{"formula": "polar Pca2₁ HfO₂ containing Al on 6.25% of cation sites together with compensating O-site vacancies on 1.56% of O sites", "case": "(111) epitaxial film, biaxial strain of +1%, alloy modelled by one Hf₃₀Al₂O₆₃ SQS, spatially uniform switching where the spacer layers turn polar and the polar layers turn into spacers", "xc": "PBEsol", "remark": "the same calculation in r2SCAN+rVV10 missed its lab check; real films switch at far lower fields", "forward intrinsic coercive field (maximum-slope estimate from the switching path) [MV/cm]": 13.0, "intrinsic coercive field from the maximum slope of the switching path, backward [MV/cm]": 8.3}
{"formula": "polar orthorhombic (Pca21) ZrO2 with Mn on 6.25% of the cation sites and compensating vacancies on 3.12% of the O sites", "case": "stress-free, one quasi-random Zr30Mn2O62 cell, uniform polarization reversal with the polar and spacer layers swapping roles", "xc": "r2SCAN", "remark": "the same calculation in r2SCAN+rVV10 missed its lab check; real films switch at far lower fields", "forward intrinsic coercive field (maximum-slope estimate from the switching path) [MV/cm]": 7.8, "intrinsic coercive field from the maximum slope of the switching path, backward [MV/cm]": 3.2}
{"formula": "polar Pca2₁ HfO₂ containing Mg on 3.12% of cation sites together with compensating O-site vacancies on 1.56% of O sites", "case": "Hf₃₁MgO₆₃ SQS (one configuration), (001) film strained biaxially by +1%, collective polarization reversal, o-t-o path", "xc": "r2SCAN+rVV10", "remark": "this method missed its lab check; the tetragonal structure is distorted; real films switch at far lower fields", "forward intrinsic coercive field (maximum-slope estimate from the switching path) [MV/cm]": 16.5, "intrinsic coercive field from the maximum slope of the switching path, backward [MV/cm]": 13.8}
{"formula": "Zn,O-codoped wurtzite AlN with 8.33% of the cation sites occupied by Zn and 8.33% of the anion sites by O", "case": "σ = 0, Al₄₄Zn₄N₄₄O₄ SQS (one configuration), homogeneous P reversal, wurtzite → h-BN-like → inverted wurtzite", "xc": "PBEsol", "remark": "the same calculation in r2SCAN+rVV10 missed its lab check; real films switch at far lower fields", "forward intrinsic coercive field (maximum-slope estimate from the switching path) [MV/cm]": 27.3, "intrinsic coercive field from the maximum slope of the switching path, backward [MV/cm]": 26.2}
{"formula": "polar orthorhombic (Pca2_1) HfO₂, Y on 6.25% of cation sites, Ce on 3.12% of cation sites, compensating O vacancies on 1.56% of O sites", "case": "no applied stress, one quasirandom Hf₂₉Y₂CeO₆₃ supercell, single-domain homogeneous reversal by way of the T phase (P4_2/nmc)", "xc": "LDA", "remark": "the same calculation in r2SCAN+rVV10 missed its lab check; real films switch at far lower fields", "forward intrinsic coercive field (maximum-slope estimate from the switching path) [MV/cm]": 13.0, "intrinsic coercive field from the maximum slope of the switching path, backward [MV/cm]": 9.9}
{"formula": "polar orthorhombic (space group No. 29) ZrO₂ with Sn on 3.12% of cation sites and uncompensated V_O on 1.56% of the O sublattice", "case": "no applied stress, one quasirandom Zr₃₁SnO₆₃ supercell, single-domain homogeneous reversal by way of the T phase (P4_2/nmc)", "xc": "PBEsol", "remark": "the same calculation in r2SCAN+rVV10 missed its lab check; real films switch at far lower fields", "forward intrinsic coercive field (maximum-slope estimate from the switching path) [MV/cm]": 8.6, "intrinsic coercive field from the maximum slope of the switching path, backward [MV/cm]": 4.8}
{"formula": "polar Pca2₁ ZrO₂ containing Sr on 3.12% of cation sites together with compensating O-site vacancies on 1.56% of O sites", "case": "(001) thin film, in-plane biaxial strain -1%, one Zr₃₁SrO₆₃ quasirandom supercell, homogeneous ferroelectric switching along the Pbcm path in which O²⁻ penetrates the cation planes", "xc": "r2SCAN", "remark": "the same calculation in r2SCAN+rVV10 missed its lab check; real films switch at far lower fields", "forward intrinsic coercive field (maximum-slope estimate from the switching path) [MV/cm]": 15.4, "intrinsic coercive field from the maximum slope of the switching path, backward [MV/cm]": 15.4}
{"formula": "yttrium-doped wurtzite Al₀.₇₅Sc₀.₂₅N (16.7% of cation sites)", "case": "σ = 0, Al₂₈Sc₁₂Y₈N₄₈ SQS (one configuration), homogeneous P reversal, wurtzite → h-BN-like → inverted wurtzite", "xc": "PBEsol", "remark": "the same calculation in r2SCAN+rVV10 missed its lab check; real films switch at far lower fields", "forward intrinsic coercive field (maximum-slope estimate from the switching path) [MV/cm]": 10.5, "intrinsic coercive field from the maximum slope of the switching path, backward [MV/cm]": 11.7}
{"formula": "ferroelectric orthorhombic phase of HfO₂ with 50% Zr on cation sites, the dopants filling neighbouring cation layers perpendicular to [100] one after another", "case": "homogeneous switching via polar/spacer layer exchange, stress-free Hf₁₆Zr₁₆O₆₄ cell", "xc": "r2SCAN", "remark": "the same calculation in r2SCAN+rVV10 missed its lab check; another path to the same state is lower; real films switch at far lower fields", "forward intrinsic coercive field (maximum-slope estimate from the switching path) [MV/cm]": 13.9, "intrinsic coercive field from the maximum slope of the switching path, backward [MV/cm]": 13.9}
{"formula": "La- and Ta-codoped o-Hf₀.₅Zr₀.₅O₂ (Pca2₁), La at 3.12% and Ta at 3.12% of the cation sublattice", "case": "cell relaxed to zero stress, single Hf₁₅Zr₁₅LaTaO₆₄ SQS, all units switched together through Pbcm, oxygen penetrating the cation planes", "xc": "PBEsol", "remark": "the same calculation in r2SCAN+rVV10 missed its lab check; real films switch at far lower fields", "forward intrinsic coercive field (maximum-slope estimate from the switching path) [MV/cm]": 16.3, "intrinsic coercive field from the maximum slope of the switching path, backward [MV/cm]": 17.0}
{"formula": "polar orthorhombic (Pca21) HfO2 with Y on 6.25% of the cation sites, Sc on 6.25% of the cation sites and compensating vacancies on 3.12% of the O sites", "case": "stress-free, one quasi-random Hf28Y2Sc2O62 cell, uniform polarization reversal with the polar and spacer layers swapping roles", "xc": "r2SCAN+rVV10", "remark": "this method missed its lab check; real films switch at far lower fields", "forward intrinsic coercive field (maximum-slope estimate from the switching path) [MV/cm]": 9.6, "intrinsic coercive field from the maximum slope of the switching path, backward [MV/cm]": 8.4}
{"formula": "polar orthorhombic (Pca2_1) ZrO₂, Al on 6.25% of cation sites, compensating O vacancies on 1.56% of O sites, uncompensated O vacancies on 1.56% of O sites", "case": "cell relaxed to zero stress, single Zr₃₀Al₂O₆₂ SQS, all units switched together through Pbcm, oxygen penetrating the cation planes", "xc": "PBEsol", "remark": "the same calculation in r2SCAN+rVV10 missed its lab check; real films switch at far lower fields", "forward intrinsic coercive field (maximum-slope estimate from the switching path) [MV/cm]": 15.4, "intrinsic coercive field from the maximum slope of the switching path, backward [MV/cm]": 12.8}